Computed values

AuLa2 (Pnma), (100) slab, terminated by 2 La, with La beneath
functional: DFT-r2SCAN
work function: 2.5 eV

Ga2Ca5Sb6 (Pbam), (010) slab, Sb-terminated, with Sb and Ca beneath
functional: r²SCAN+rVV10
work function: 4.0 eV